Relaxed structures from a DFT study of the gas-phase insertion Al(CH3)2Cl + GeH2 → Al(GeH2Cl)(CH3)2

They can include metastable forms and fragments. Learned potentials proposed many of the starting structures.

The reactants' complex (1 Al, 2 C, 1 Cl, 1 Ge and 8 H atoms, singlet), relaxed in ωB97X-D3(BJ):
13
pbc="F F F"
Al 0.304 0.641 -0.19
C -0.396 -0.814 1.191
H 0.703 -0.708 1.358
H -0.744 -0.944 2.227
H -0.552 -1.755 0.646
C 0.868 -0.33 -1.768
H 0.08 -1.006 -2.141
H 1.765 -0.937 -1.562
H 1.128 0.363 -2.585
Cl 1.619 2.037 0.69
Ge -2.085 0.539 0.854
H -1.403 1.64 1.767
H -1.288 1.273 -0.49
